Relaxed structures from a DFT study of Ni on Ta's site at the 1/2⟨111⟩ edge dislocation in Ta (Im-3m)

They can include metastable forms and reference structures, such as a clean host or a free molecule. Learned potentials proposed many of the starting structures, and made any amorphous part.

The defect in the dipole's cell (NiTa413), relaxed in PBEsol with the first 229 atoms held:
414
Lattice="32.7401 0 0 0.522 27.8847 -2.6796 0 0 8.0389" pbc="T T T"
Ta 11.855 17.828 -1.352
Ta 14.636 17.769 -1.359
Ta 14.77 22.425 -1.352
Ta 9.01 22.459 -1.354
Ta 11.891 22.471 -1.352
Ta 6.016 26.922 -1.368
Ta 8.977 27.024 -1.365
Ta 6.289 17.736 -1.341
Ta 9.064 17.816 -1.35
Ta 11.919 27.045 -1.347
Ta 14.866 26.98 -1.337
Ta 6.184 5.792 -0.051
Ta 9.29 5.956 -0.074
Ta 5.526 10.532 -0.064
Ta 8.22 10.731 -0.057
Ta 6.456 1.334 -0.024
Ta 15.372 1.312 -0.002
Ta 9.433 1.44 -0.022
Ta 12.394 1.43 0
Ta 24.4 5.441 -0.013
Ta 30.16 5.448 -0.01
Ta 0.31 5.53 -0.017
Ta 21.514 5.519 -0.007
Ta 3.221 5.647 -0.031
Ta 18.609 5.633 0.006
Ta 15.654 5.775 0.022
Ta 24.496 10.09 -0.008
Ta 27.282 10.057 -0.012
Ta 30.071 10.093 -0.016
Ta 21.73 10.191 0.004
Ta 32.836 10.195 -0.029
Ta 2.827 10.346 -0.049
Ta 18.999 10.337 0.022
Ta 16.301 10.52 0.037
Ta 13.612 10.721 0.035
Ta 10.917 10.816 -0.008
Ta 5.425 15.317 -0.012
Ta 16.416 15.313 -0.011
Ta 8.166 15.443 -0.017
Ta 13.68 15.44 -0.005
Ta 10.923 15.487 -0.01
Ta 8.097 20.133 -0.005
Ta 13.757 20.134 -0.019
Ta 16.574 20.053 -0.031
Ta 10.927 20.164 -0.012
Ta 8.014 24.724 -0.022
Ta 13.852 24.733 -0.004
Ta 10.933 24.766 -0.014
Ta 12.561 5.95 0.053
Ta 7.46 8.271 1.176
Ta 10.058 8.4 1.231
Ta 20.44 3.291 1.316
Ta 2.375 3.358 1.334
Ta 17.459 3.445 1.331
Ta 5.379 3.523 1.317
Ta 14.437 3.62 1.349
Ta 8.407 3.675 1.308
Ta 11.422 3.705 1.332
Ta 26.337 7.727 1.329
Ta 29.168 7.74 1.324
Ta 23.509 7.775 1.338
Ta 31.992 7.807 1.313
Ta 2.052 7.918 1.29
Ta 4.8 8.064 1.252
Ta 20.884 12.626 1.33
Ta 1.853 12.686 1.319
Ta 18.179 12.797 1.345
Ta 4.556 12.866 1.307
Ta 7.261 13.045 1.297
Ta 10 13.134 1.318
Ta 15.557 17.735 1.316
Ta 7.211 17.77 1.335
Ta 9.994 17.827 1.328
Ta 12.784 17.816 1.326
Ta 7.087 22.419 1.327
Ta 15.732 22.398 1.326
Ta 9.971 22.469 1.326
Ta 12.85 22.462 1.329
Ta 15.854 26.941 1.343
Ta 7.006 26.964 1.311
Ta 9.959 27.041 1.319
Ta 12.899 27.032 1.338
Ta 20.7 7.869 1.353
Ta 17.931 8 1.388
Ta 15.235 8.176 1.435
Ta 15.479 12.982 1.357
Ta 12.756 13.113 1.352
Ta 12.629 8.385 1.503
Ta 4.202 5.692 2.644
Ta 7.202 5.856 2.614
Ta 10.363 5.958 2.646
Ta 1.011 10.242 2.645
Ta 3.728 10.404 2.624
Ta 6.424 10.602 2.617
Ta 9.121 10.777 2.63
Ta 4.454 1.229 2.664
Ta 16.371 1.258 2.674
Ta 7.45 1.376 2.654
Ta 13.385 1.398 2.68
Ta 10.42 1.453 2.664
Ta 25.359 5.426 2.667
Ta 22.477 5.488 2.669
Ta 31.122 5.47 2.668
Ta 1.277 5.566 2.659
Ta 19.581 5.592 2.681
Ta 16.645 5.724 2.694
Ta 13.601 5.907 2.734
Ta 25.423 10.071 2.669
Ta 28.213 10.061 2.667
Ta 30.996 10.12 2.661
Ta 22.649 10.151 2.679
Ta 19.905 10.285 2.695
Ta 17.199 10.456 2.713
Ta 14.51 10.66 2.716
Ta 11.815 10.803 2.696
Ta 17.322 15.259 2.665
Ta 6.336 15.366 2.664
Ta 14.595 15.405 2.675
Ta 9.084 15.467 2.664
Ta 11.843 15.481 2.672
Ta 9.04 20.15 2.671
Ta 14.699 20.112 2.657
Ta 11.871 20.161 2.666
Ta 8.988 24.746 2.66
Ta 14.828 24.707 2.678
Ta 11.906 24.763 2.67
Ta 8.321 8.349 3.827
Ta 5.696 8.124 3.917
Ta 3.371 3.411 4.008
Ta 18.457 3.39 4.005
Ta 6.389 3.582 3.99
Ta 15.448 3.561 4.022
Ta 9.412 3.696 3.997
Ta 12.428 3.689 4.02
Ta 27.281 7.724 4.008
Ta 0.189 7.84 3.988
Ta 21.633 7.833 4.026
Ta 24.45 7.754 4.015
Ta 30.111 7.757 4.001
Ta 2.975 7.963 3.957
Ta 10.906 8.393 4.021
Ta 2.755 12.745 3.994
Ta 19.079 12.739 4.021
Ta 5.456 12.93 3.983
Ta 16.379 12.921 4.033
Ta 8.17 13.087 3.979
Ta 10.92 13.139 4.009
Ta 13.668 13.081 4.038
Ta 16.476 17.695 3.991
Ta 8.136 17.797 4.011
Ta 10.925 17.831 4.008
Ta 13.711 17.797 4.004
Ta 8.049 22.442 4.005
Ta 13.809 22.446 4.009
Ta 10.931 22.473 4.006
Ta 16.845 26.896 4.022
Ta 7.993 26.998 3.992
Ta 10.939 27.048 4.005
Ta 13.882 27.01 4.021
Ta 18.849 7.953 4.055
Ta 16.126 8.109 4.093
Ta 13.497 8.335 4.184
Ta 17.372 1.202 5.349
Ta 5.456 1.284 5.339
Ta 8.444 1.413 5.335
Ta 29.198 5.43 5.35
Ta 23.439 5.462 5.347
Ta 32.085 5.498 5.346
Ta 2.246 5.605 5.333
Ta 5.189 5.74 5.317
Ta 8.249 5.922 5.276
Ta 26.352 10.06 5.348
Ta 29.143 10.073 5.346
Ta 31.918 10.155 5.336
Ta 1.921 10.292 5.318
Ta 4.627 10.466 5.299
Ta 7.32 10.672 5.3
Ta 10.018 10.806 5.327
Ta 18.225 15.203 5.339
Ta 7.25 15.409 5.342
Ta 10.004 15.482 5.346
Ta 12.814 20.15 5.343
Ta 15.638 20.085 5.333
Ta 9.983 20.16 5.349
Ta 7.038 24.697 5.336
Ta 9.961 24.76 5.342
Ta 11.407 1.449 5.353
Ta 14.378 1.357 5.36
Ta 20.549 5.554 5.356
Ta 17.63 5.677 5.368
Ta 14.644 5.837 5.394
Ta 11.507 5.959 5.377
Ta 23.571 10.117 5.355
Ta 20.815 10.236 5.369
Ta 18.097 10.394 5.388
Ta 15.404 10.589 5.397
Ta 12.712 10.77 5.39
Ta 4.518 15.263 5.351
Ta 15.508 15.362 5.352
Ta 12.762 15.465 5.354
Ta 7.156 20.11 5.358
Ta 15.805 24.675 5.359
Ta 12.879 24.753 5.352
Ta 9.189 8.391 6.52
Ta 3.892 8.011 6.624
Ta 6.586 8.191 6.572
Ta 1.382 3.31 6.697
Ta 19.451 3.338 6.679
Ta 4.373 3.466 6.682
Ta 16.456 3.501 6.696
Ta 7.401 3.637 6.664
Ta 10.419 3.708 6.684
Ta 13.432 3.663 6.708
Ta 25.393 7.737 6.691
Ta 28.225 7.728 6.686
Ta 22.569 7.802 6.701
Ta 31.052 7.78 6.677
Ta 1.123 7.877 6.66
Ta 19.771 7.909 6.722
Ta 19.98 12.682 6.695
Ta 3.656 12.804 6.67
Ta 17.279 12.858 6.708
Ta 6.357 12.991 6.659
Ta 14.575 13.037 6.719
Ta 9.083 13.117 6.666
Ta 11.839 13.132 6.7
Ta 17.023 8.051 6.76
Ta 14.357 8.252 6.83
Ta 11.758 8.401 6.805
Ta 25.498 17.129 -1.398
Ta 22.808 17.295 -1.403
Ta 20.111 17.487 -1.395
Ta 17.392 17.649 -1.373
Ta 23.574 22.039 -1.398
Ta 26.676 21.991 -1.38
Ta 20.582 22.205 -1.373
Ta 17.66 22.33 -1.361
Ta 26.81 26.427 -1.354
Ta 23.83 26.531 -1.37
Ta 20.838 26.683 -1.355
Ta 3.017 26.766 -1.356
Ta 28.184 17.153 -1.328
Ta 30.88 17.217 -1.303
Ta 0.838 17.421 -1.299
Ta 3.546 17.597 -1.32
Ta 29.941 21.96 -1.296
Ta 33.013 22.142 -1.314
Ta 3.219 22.283 -1.336
Ta 6.122 22.392 -1.35
Ta 29.758 26.456 -1.338
Ta 32.744 26.593 -1.338
Ta 17.843 26.844 -1.341
Ta 24.72 19.538 -0.19
Ta 22.085 19.772 -0.102
Ta 19.362 19.929 -0.059
Ta 27.271 0.833 -0.011
Ta 24.333 0.874 -0.027
Ta 30.213 0.889 0.004
Ta 0.444 1.009 0.001
Ta 21.37 0.986 -0.026
Ta 18.373 1.148 -0.015
Ta 3.45 1.173 -0.011
Ta 27.279 5.414 -0.012
Ta 24.548 14.811 -0.041
Ta 27.288 14.781 -0.014
Ta 30.026 14.82 0.015
Ta 21.833 14.963 -0.039
Ta 32.744 14.955 0.016
Ta 2.709 15.145 0.002
Ta 19.128 15.144 -0.026
Ta 27.314 19.643 -0.004
Ta 2.494 19.924 0.04
Ta 5.279 20.05 0.009
Ta 28.76 24.136 0.02
Ta 25.755 24.206 -0.029
Ta 22.759 24.316 -0.027
Ta 31.799 24.278 0.011
Ta 2.091 24.471 -0.01
Ta 19.757 24.493 -0.011
Ta 5.072 24.624 -0.024
Ta 16.787 24.637 0.001
Ta 32.515 19.76 0.093
Ta 29.905 19.532 0.162
Ta 26.305 3.12 1.329
Ta 29.221 3.139 1.334
Ta 23.385 3.177 1.318
Ta 32.152 3.224 1.34
Ta 26.367 12.419 1.323
Ta 29.118 12.434 1.331
Ta 23.615 12.482 1.32
Ta 31.865 12.524 1.332
Ta 26.401 17.137 1.289
Ta 23.705 17.221 1.283
Ta 21.009 17.425 1.278
Ta 18.302 17.598 1.301
Ta 24.627 21.958 1.254
Ni 27.796 22.069 1.325
Ta 21.56 22.154 1.297
Ta 4.191 22.324 1.338
Ta 18.627 22.292 1.315
Ta 27.789 26.4 1.329
Ta 24.836 26.467 1.323
Ta 30.748 26.488 1.331
Ta 21.845 26.621 1.321
Ta 1.008 26.651 1.332
Ta 4.017 26.821 1.318
Ta 18.842 26.79 1.335
Ta 29.08 17.164 1.373
Ta 31.778 17.274 1.374
Ta 1.74 17.481 1.377
Ta 4.456 17.647 1.351
Ta 30.958 21.997 1.402
Ta 1.264 22.19 1.355
Ta 25.575 19.488 2.511
Ta 22.974 19.706 2.549
Ta 25.461 14.791 2.644
Ta 22.735 14.902 2.637
Ta 20.029 15.086 2.649
Ta 20.276 19.88 2.608
Ta 17.507 20.014 2.641
Ta 26.82 24.124 2.635
Ta 23.783 24.246 2.641
Ta 25.314 0.843 2.658
Ta 28.253 0.837 2.671
Ta 22.357 0.943 2.653
Ta 31.201 0.915 2.684
Ta 1.445 1.062 2.678
Ta 19.372 1.093 2.661
Ta 28.238 5.417 2.669
Ta 28.203 14.787 2.676
Ta 30.936 14.849 2.699
Ta 0.905 15.02 2.691
Ta 3.612 15.204 2.676
Ta 28.156 19.657 2.705
Ta 0.674 19.821 2.749
Ta 3.415 19.969 2.708
Ta 6.215 20.084 2.683
Ta 29.822 24.226 2.687
Ta 20.753 24.434 2.662
Ta 32.825 24.354 2.679
Ta 3.087 24.529 2.663
Ta 17.771 24.594 2.679
Ta 6.055 24.663 2.655
Ta 30.764 19.579 2.843
Ta 24.36 3.146 4
Ta 27.276 3.113 4.009
Ta 21.426 3.245 3.995
Ta 30.194 3.157 4.016
Ta 0.393 3.262 4.02
Ta 24.531 12.45 3.999
Ta 27.284 12.416 4.005
Ta 30.035 12.454 4.013
Ta 21.793 12.573 4.005
Ta 32.776 12.573 4.008
Ta 27.298 17.144 3.993
Ta 24.603 17.168 3.961
Ta 21.909 17.364 3.956
Ta 2.64 17.541 4.049
Ta 19.209 17.545 3.972
Ta 5.37 17.695 4.024
Ta 25.649 21.934 3.953
Ta 28.943 21.995 4.038
Ta 22.557 22.103 3.965
Ta 32.01 22.081 4.046
Ta 2.24 22.241 4.026
Ta 19.601 22.248 3.989
Ta 5.157 22.36 4.013
Ta 16.696 22.366 4.003
Ta 25.822 26.442 3.994
Ta 28.767 26.434 4.012
Ta 22.844 26.565 3.993
Ta 31.754 26.556 4.025
Ta 2.016 26.714 4.009
Ta 19.84 26.735 4.009
Ta 5.017 26.873 3.995
Ta 29.982 17.167 4.06
Ta 32.675 17.351 4.063
Ta 26.452 19.525 5.244
Ta 23.846 19.636 5.192
Ta 26.291 0.832 5.346
Ta 23.347 0.897 5.331
Ta 20.372 1.036 5.336
Ta 26.319 5.414 5.347
Ta 23.639 14.849 5.314
Ta 26.374 14.781 5.334
Ta 20.931 15.026 5.324
Ta 21.181 19.83 5.275
Ta 18.437 19.974 5.312
Ta 24.78 24.217 5.323
Ta 27.791 24.169 5.346
Ta 21.758 24.381 5.336
Ta 4.082 24.578 5.339
Ta 29.23 0.852 5.359
Ta 32.194 0.963 5.363
Ta 2.449 1.119 5.353
Ta 29.114 14.8 5.366
Ta 31.842 14.895 5.38
Ta 1.806 15.086 5.365
Ta 1.578 19.877 5.413
Ta 4.344 20.012 5.377
Ta 30.802 24.244 5.37
Ta 1.086 24.419 5.355
Ta 18.762 24.545 5.353
Ta 29.011 19.549 5.486
Ta 31.626 19.696 5.488
Ta 25.332 3.131 6.683
Ta 28.249 3.124 6.689
Ta 22.405 3.209 6.675
Ta 31.171 3.189 6.698
Ta 25.448 12.429 6.68
Ta 28.202 12.421 6.688
Ta 22.702 12.525 6.682
Ta 30.951 12.483 6.693
Ta 0.945 12.629 6.683

The defect in the dipole's cell (NiTa413), relaxed in PBEsol with the first 232 atoms held:
414
Lattice="32.7401 0 0 0.522 27.8847 -2.6796 0 0 8.0389" pbc="T T T"
Ta 25.494 17.116 -1.394
Ta 26.711 21.93 -1.378
Ta 26.803 26.438 -1.357
Ta 23.833 26.528 -1.364
Ta 3.021 26.77 -1.357
Ta 28.187 17.083 -1.33
Ta 30.885 17.22 -1.304
Ta 0.838 17.426 -1.303
Ta 29.965 21.97 -1.281
Ta 33.022 22.151 -1.322
Ta 29.767 26.477 -1.339
Ta 32.755 26.607 -1.344
Ta 24.707 19.549 -0.19
Ta 6.184 5.792 -0.051
Ta 9.29 5.956 -0.074
Ta 5.526 10.532 -0.064
Ta 27.271 0.84 -0.009
Ta 24.329 0.877 -0.025
Ta 30.217 0.892 0.003
Ta 0.45 1.016 0.001
Ta 21.366 0.99 -0.026
Ta 3.452 1.175 -0.011
Ta 24.4 5.441 -0.013
Ta 27.278 5.415 -0.011
Ta 30.16 5.448 -0.01
Ta 0.31 5.53 -0.017
Ta 21.514 5.519 -0.007
Ta 3.221 5.647 -0.031
Ta 18.609 5.633 0.006
Ta 15.654 5.775 0.022
Ta 24.496 10.09 -0.008
Ta 27.282 10.057 -0.012
Ta 30.071 10.093 -0.016
Ta 21.73 10.191 0.004
Ta 32.836 10.195 -0.029
Ta 2.827 10.346 -0.049
Ta 18.999 10.337 0.022
Ta 27.287 14.749 -0.013
Ta 24.538 14.805 -0.042
Ta 30.036 14.803 0.017
Ta 32.749 14.962 0.012
Ta 27.296 19.495 -0.019
Ta 25.784 24.198 -0.024
Ta 28.8 24.193 -0.001
Ta 31.823 24.31 0.005
Ta 2.1 24.481 -0.013
Ta 12.561 5.95 0.053
Ta 32.509 19.768 0.077
Ta 29.882 19.544 0.167
Ta 7.46 8.271 1.176
Ta 10.058 8.4 1.231
Ta 26.304 3.124 1.326
Ta 29.222 3.143 1.336
Ta 23.382 3.18 1.318
Ta 32.152 3.226 1.341
Ta 20.44 3.291 1.316
Ta 2.375 3.358 1.334
Ta 17.459 3.445 1.331
Ta 5.379 3.523 1.317
Ta 14.437 3.62 1.349
Ta 8.407 3.675 1.308
Ta 11.422 3.705 1.332
Ta 26.337 7.727 1.329
Ta 29.168 7.74 1.324
Ta 23.509 7.775 1.338
Ta 31.992 7.807 1.313
Ta 2.052 7.918 1.29
Ta 4.8 8.064 1.252
Ta 26.363 12.407 1.323
Ta 29.122 12.422 1.332
Ta 23.611 12.481 1.321
Ta 31.87 12.525 1.331
Ta 1.853 12.686 1.319
Ta 26.391 17.084 1.301
Ta 24.613 21.978 1.26
Ta 27.791 26.436 1.332
Ta 24.826 26.488 1.315
Ta 30.761 26.514 1.341
Ta 1.018 26.662 1.331
Ta 20.7 7.869 1.353
Ta 17.931 8 1.388
Ta 15.235 8.176 1.435
Ta 29.084 17.113 1.366
Ta 31.781 17.29 1.379
Ta 1.737 17.488 1.371
Ta 27.856 21.93 1.352
Ta 31.011 22.037 1.38
Ta 1.268 22.199 1.351
Ta 12.629 8.385 1.503
Ta 25.575 19.501 2.494
Ta 4.202 5.692 2.644
Ta 7.202 5.856 2.614
Ta 10.363 5.958 2.646
Ta 1.011 10.242 2.645
Ta 3.728 10.404 2.624
Ta 6.424 10.602 2.617
Ta 25.45 14.774 2.645
Ta 23.775 24.265 2.647
Ta 28.251 0.848 2.677
Ta 22.357 0.944 2.652
Ta 25.311 0.855 2.658
Ta 31.204 0.927 2.684
Ta 1.449 1.067 2.677
Ta 4.454 1.229 2.664
Ta 25.359 5.426 2.667
Ta 28.238 5.42 2.67
Ta 22.477 5.488 2.669
Ta 31.122 5.47 2.668
Ta 1.277 5.566 2.659
Ta 19.581 5.592 2.681
Ta 16.645 5.724 2.694
Ta 13.601 5.907 2.734
Ta 25.423 10.071 2.669
Ta 28.213 10.061 2.667
Ta 30.996 10.12 2.661
Ta 22.649 10.151 2.679
Ta 19.905 10.285 2.695
Ta 28.207 14.755 2.678
Ta 30.944 14.846 2.698
Ta 0.909 15.026 2.688
Ta 0.666 19.828 2.743
Ta 26.79 24.183 2.664
Ta 29.805 24.215 2.688
Ta 32.833 24.369 2.678
Ta 28.145 19.488 2.77
Ta 30.743 19.623 2.818
Ta 8.321 8.349 3.827
Ta 5.696 8.124 3.917
Ta 25.653 21.937 3.944
Ta 27.276 3.122 4.009
Ta 21.424 3.248 3.995
Ta 24.357 3.154 4
Ta 30.196 3.165 4.017
Ta 0.395 3.265 4.02
Ta 3.371 3.411 4.008
Ta 18.457 3.39 4.005
Ta 6.389 3.582 3.99
Ta 15.448 3.561 4.022
Ta 9.412 3.696 3.997
Ta 12.428 3.689 4.02
Ta 27.281 7.724 4.008
Ta 0.189 7.84 3.988
Ta 21.633 7.833 4.026
Ta 24.45 7.754 4.015
Ta 30.111 7.757 4.001
Ta 2.975 7.963 3.957
Ta 10.906 8.393 4.021
Ta 24.526 12.447 4
Ta 27.283 12.402 4.006
Ta 30.04 12.447 4.013
Ta 21.789 12.573 4.006
Ta 32.78 12.575 4.008
Ta 2.755 12.745 3.994
Ta 27.288 17.072 4.005
Ta 24.593 17.164 3.961
Ta 32.027 22.1 4.046
Ta 28.777 26.449 4.018
Ta 25.816 26.456 3.996
Ta 22.84 26.574 3.997
Ta 31.755 26.557 4.019
Ta 2.019 26.716 4.007
Ta 18.849 7.953 4.055
Ta 16.126 8.109 4.093
Ta 29.986 17.161 4.052
Ta 32.679 17.36 4.059
Ta 28.924 21.933 4.071
Ta 13.497 8.335 4.184
Ta 26.445 19.487 5.234
Ta 26.291 0.843 5.343
Ta 23.344 0.906 5.332
Ta 20.37 1.039 5.337
Ta 26.318 5.417 5.347
Ta 29.198 5.43 5.35
Ta 23.439 5.462 5.347
Ta 32.085 5.498 5.346
Ta 2.246 5.605 5.333
Ta 5.189 5.74 5.317
Ta 8.249 5.922 5.276
Ta 26.352 10.06 5.348
Ta 29.143 10.073 5.346
Ta 31.918 10.155 5.336
Ta 1.921 10.292 5.318
Ta 4.627 10.466 5.299
Ta 23.631 14.848 5.316
Ta 26.367 14.756 5.335
Ta 24.78 24.224 5.327
Ta 29.233 0.866 5.36
Ta 32.195 0.968 5.363
Ta 2.45 1.121 5.352
Ta 20.549 5.554 5.356
Ta 17.63 5.677 5.368
Ta 14.644 5.837 5.394
Ta 11.507 5.959 5.377
Ta 23.571 10.117 5.355
Ta 20.815 10.236 5.369
Ta 29.124 14.773 5.369
Ta 31.848 14.901 5.376
Ta 1.809 15.088 5.364
Ta 27.793 24.181 5.35
Ta 30.811 24.254 5.37
Ta 1.099 24.425 5.352
Ta 29.014 19.499 5.517
Ta 31.619 19.701 5.46
Ta 9.189 8.391 6.52
Ta 3.892 8.011 6.624
Ta 6.586 8.191 6.572
Ta 25.331 3.135 6.682
Ta 28.249 3.129 6.692
Ta 22.405 3.211 6.675
Ta 31.172 3.193 6.699
Ta 1.382 3.31 6.697
Ta 19.451 3.338 6.679
Ta 4.373 3.466 6.682
Ta 16.456 3.501 6.696
Ta 7.401 3.637 6.664
Ta 10.419 3.708 6.684
Ta 13.432 3.663 6.708
Ta 25.393 7.737 6.691
Ta 28.225 7.728 6.686
Ta 22.569 7.802 6.701
Ta 31.052 7.78 6.677
Ta 1.123 7.877 6.66
Ta 19.771 7.909 6.722
Ta 25.444 12.422 6.681
Ta 28.203 12.407 6.689
Ta 22.698 12.524 6.682
Ta 30.956 12.482 6.692
Ta 0.948 12.629 6.683
Ta 3.656 12.804 6.67
Ta 17.023 8.051 6.76
Ta 14.357 8.252 6.83
Ta 11.758 8.401 6.805
Ta 22.799 17.295 -1.403
Ta 20.101 17.492 -1.396
Ta 17.374 17.661 -1.384
Ta 14.638 17.77 -1.357
Ta 11.874 17.866 -1.367
Ta 23.565 22.046 -1.4
Ta 20.57 22.208 -1.376
Ta 17.644 22.323 -1.368
Ta 9.033 22.444 -1.351
Ta 11.907 22.426 -1.369
Ta 20.837 26.681 -1.353
Ta 6.019 26.92 -1.369
Ta 8.982 27.015 -1.367
Ta 3.549 17.6 -1.321
Ta 6.297 17.74 -1.336
Ta 9.084 17.825 -1.345
Ta 3.228 22.285 -1.336
Ta 6.135 22.388 -1.346
Ta 14.77 22.423 -1.348
Ta 17.838 26.843 -1.34
Ta 11.921 27.035 -1.348
Ta 14.864 26.97 -1.335
Ta 8.221 10.732 -0.057
Ta 22.075 19.775 -0.101
Ta 19.349 19.933 -0.066
Ta 13.74 20.133 -0.053
Ta 16.559 20.051 -0.055
Ta 18.37 1.146 -0.013
Ta 6.458 1.331 -0.025
Ta 15.37 1.307 -0.001
Ta 9.436 1.435 -0.023
Ta 12.394 1.425 0
Ta 16.3 10.523 0.037
Ta 13.612 10.725 0.034
Ta 10.918 10.821 -0.008
Ta 21.822 14.966 -0.039
Ta 2.712 15.147 0.002
Ta 19.123 15.148 -0.027
Ta 5.429 15.32 -0.01
Ta 16.415 15.314 -0.008
Ta 8.17 15.447 -0.017
Ta 10.928 15.505 -0.012
Ta 13.674 15.459 -0.008
Ta 2.495 19.928 0.04
Ta 5.289 20.05 0.013
Ta 8.116 20.13 -0.005
Ta 10.93 20.161 0.009
Ta 22.76 24.322 -0.027
Ta 19.749 24.493 -0.008
Ta 5.081 24.622 -0.024
Ta 16.784 24.639 0.008
Ta 8.023 24.717 -0.024
Ta 10.944 24.744 -0.018
Ta 13.844 24.714 -0.008
Ta 20.882 12.627 1.331
Ta 18.175 12.802 1.345
Ta 4.557 12.867 1.307
Ta 7.265 13.049 1.298
Ta 10.003 13.14 1.316
Ta 23.693 17.225 1.279
Ta 21 17.432 1.279
Ta 18.29 17.605 1.295
Ta 7.222 17.773 1.341
Ta 10.012 17.842 1.332
Ta 12.785 17.834 1.326
Ta 15.541 17.751 1.313
Ta 21.557 22.159 1.3
Ta 4.2 22.323 1.338
Ta 18.613 22.29 1.311
Ta 7.102 22.415 1.332
Ta 12.849 22.439 1.329
Ta 15.709 22.385 1.326
Ta 9.992 22.454 1.327
Ta 21.837 26.625 1.323
Ta 4.025 26.822 1.318
Ta 18.833 26.787 1.336
Ta 15.849 26.936 1.348
Ta 7.013 26.959 1.311
Ta 9.963 27.034 1.315
Ta 12.899 27.021 1.338
Ta 15.476 12.989 1.358
Ta 12.756 13.127 1.35
Ta 4.46 17.652 1.354
Ta 9.123 10.78 2.63
Ta 22.725 14.903 2.638
Ta 20.023 15.091 2.649
Ta 22.967 19.71 2.558
Ta 20.264 19.886 2.602
Ta 17.487 20.014 2.645
Ta 14.695 20.109 2.637
Ta 19.371 1.093 2.663
Ta 16.369 1.256 2.675
Ta 7.451 1.375 2.653
Ta 10.421 1.449 2.664
Ta 13.385 1.394 2.68
Ta 17.198 10.457 2.713
Ta 14.509 10.665 2.715
Ta 11.816 10.807 2.696
Ta 3.616 15.207 2.678
Ta 17.317 15.264 2.665
Ta 6.34 15.368 2.666
Ta 14.59 15.423 2.675
Ta 9.084 15.468 2.66
Ta 11.848 15.5 2.676
Ta 3.419 19.972 2.708
Ta 6.225 20.083 2.69
Ta 9.054 20.147 2.697
Ta 11.889 20.159 2.7
Ta 20.747 24.437 2.665
Ta 3.1 24.531 2.663
Ta 17.761 24.588 2.682
Ta 6.064 24.662 2.654
Ta 8.989 24.747 2.654
Ta 11.914 24.742 2.674
Ta 14.816 24.687 2.683
Ta 19.077 12.742 4.02
Ta 5.457 12.931 3.983
Ta 16.375 12.928 4.034
Ta 8.172 13.088 3.98
Ta 10.921 13.148 4.009
Ta 13.666 13.095 4.038
Ta 21.9 17.365 3.957
Ta 2.641 17.547 4.046
Ta 19.199 17.553 3.969
Ta 5.377 17.697 4.028
Ta 16.456 17.705 3.987
Ta 8.153 17.805 4.022
Ta 10.924 17.832 4.007
Ta 13.693 17.835 4.019
Ta 22.552 22.11 3.972
Ta 2.252 22.242 4.028
Ta 19.588 22.249 3.986
Ta 5.169 22.359 4.015
Ta 8.066 22.432 4.014
Ta 13.792 22.404 4.026
Ta 16.671 22.353 4.001
Ta 10.931 22.469 4.005
Ta 19.836 26.734 4.012
Ta 5.023 26.874 3.994
Ta 16.841 26.888 4.026
Ta 7.996 26.995 3.993
Ta 10.941 27.037 4.004
Ta 13.88 27.001 4.022
Ta 23.843 19.631 5.202
Ta 5.458 1.283 5.338
Ta 8.446 1.41 5.333
Ta 7.322 10.673 5.3
Ta 10.021 10.81 5.326
Ta 20.923 15.03 5.325
Ta 18.219 15.21 5.337
Ta 7.257 15.415 5.344
Ta 15.499 15.377 5.349
Ta 10.014 15.497 5.349
Ta 21.174 19.835 5.27
Ta 18.413 19.975 5.308
Ni 12.811 20.15 5.344
Ta 15.588 20.083 5.323
Ta 21.751 24.382 5.338
Ta 4.094 24.579 5.338
Ta 7.048 24.691 5.337
Ta 9.976 24.74 5.345
Ta 17.372 1.201 5.351
Ta 11.408 1.446 5.354
Ta 14.377 1.354 5.36
Ta 18.096 10.396 5.388
Ta 15.403 10.593 5.397
Ta 12.712 10.776 5.389
Ta 4.521 15.265 5.353
Ta 12.763 15.487 5.354
Ta 1.577 19.88 5.411
Ta 4.353 20.014 5.379
Ta 7.176 20.109 5.363
Ta 10.03 20.157 5.36
Ta 18.749 24.542 5.356
Ta 12.878 24.725 5.352
Ta 15.788 24.657 5.358
Ta 19.979 12.683 6.694
Ta 17.278 12.86 6.707
Ta 6.36 12.994 6.659
Ta 14.575 13.047 6.718
Ta 9.086 13.123 6.665
Ta 11.84 13.145 6.698
